(110)-oriented copper indium telluride surface [I-42d, tetragonal], 8.7 Å film; HSE; EA: 3.7 eV
(110)-oriented L10 NiFe surface [P4/mmm, tetragonal], 7.0 Å film; LDA; net magnetization: 1.7 Bohr magnetons per atom
ScInN2 [P2/m, monoclinic]; r²SCAN; formation energy per atom: -1.0 eV atom⁻¹
(010)-oriented GeSnO4 surface [Cmmm, orthorhombic], 13.3 Å film; HSE06@PBE; EA: 6.1 eV
SnGe3 [Fmm2, orthorhombic], neutral Sn on the Ge site (Sn_Ge) (next to 2 Ge and 2 Sn), 32-atom cell; r²SCAN; DOS within ~0.4 eV of EF: 0.067 states/eV per atom
In3GaSb2P2 [Amm2, orthorhombic]; r2SCAN+D3(BJ); incompressibility: 59 GPa
(10-10)-oriented ThRhAl surface [P-62m, hexagonal], 6.1 Å film; r²SCAN; work function: 2.8 eV
(101)-oriented PdPb2 surface [I4/mcm, tetragonal], 11.3 Å film; r²SCAN; DOS within ~0.2 eV of EF: 0.486 states/eV per atom
(11-20)-oriented copper chromium diselenide surface [R3m, rhombohedral], 3.6 Å film; LDA; mean nearest-neighbour (NN) spacing: 2.327 Å; film thickness t from the outermost nuclear positions: 2.401 Å; closest atom–atom distance: 2.318 Å
In2SeS [Pmn21]; LDA; CBM effective mass: 0.21 m_0
(010)-oriented titanium monosilicide surface [Cmmm, orthorhombic], 10.3 Å film; GGA-PBE; DOS within ~0.2 eV of EF: 0.712 states/eV per atom
(10-10)-oriented MnFeTe2 surface [P-3m1, trigonal], 3.6 Å film; GGA-PBE; net magnetization: 1.6 Bohr magnetons per atom
Si5C4Ge [Cm, monoclinic], neutral C vacancy (V_C) (site 2 of 2), 30-atom cell; r2SCAN+SOC; DOS within ~0.4 eV of EF: 0.099 states/eV per atom
InScZnO4 [R3m, rhombohedral], neutral O vacancy (V_O) (next to 3 In and 1 Zn), 28-atom cell, from the pure elements; GGA-PBE (remark: doubtful: it includes the strain energy of another functional's geometry); formation energy E_f: 3.8 eV
ZrTiSi2 [Pmn21], (100) surface, 9.2 Å film; GGA-PBEsol; γ_surf: 2.1 J m-2
(100)-oriented W3GeSi5 surface [Fmm2, orthorhombic], 6.8 Å film; GGA-PBEsol; γ_surf: 2.4 J m-2
In3GaSe3S, Pb dopant on an In site (Pb_In) (next to 1 In, 1 S and 2 Se) in a sheet, 8.33% Pb; r²SCAN; vertical height h between the lowest and highest atoms: 5.463 Å; average bond length at the dopant site (4 nearest neighbors): 2.850 Å; change in the in-plane area per atom: 1.417 %
AlB3N4 [Cm, monoclinic]; PET-MAD-S 1.6+D3(BJ) (machine-learned potential); V/N: 7 Å³/atom
Be2ZnCd3Te6 [P1, triclinic], neutral Te vacancy (V_Te) (site 4 of 6), 36-atom cell; PBEsol+D3(BJ); theoretical largest spacing between adjacent energy levels near the Fermi level: 1.530 eV; theoretical gap between the highest occupied and lowest unoccupied levels: 1.530 eV
(11-20)-oriented MgSnSSe surface [R3m, rhombohedral], 3.9 Å film; LDA; IP: 5.4 eV
Mg4SiGe [P4/mmm, tetragonal], Li dopant on a Mg site (Li_Mg), 1 in 16; GGA-PBEsol (remark: doubtful: the moment doesn't fit the electron count, so bands are partly filled on this k-mesh); total magnetization of the cell: 0.729 μ_B; largest on-site spin moment: 0.078 μ_B
ZrSiC2 [R3m, rhombohedral]; LDA; CBM effective mass: 0.49 m_0
MgZnAsCl [P3m1, trigonal], 2D sheet, 1 layer; PBE+D3(BJ); mean nearest-neighbour (NN) spacing: 2.467 Å; vertical height h between the lowest and highest atoms: 3.644 Å; lattice parameter along the a axis: 4.110 Å
rhombohedral antimony [R-3m, rhombohedral], Sn substitutional (Sn_Sb), 1 in 32; LDA (remark: doubtful: it includes the strain energy of another functional's geometry); ΔE_sub: -0.1 eV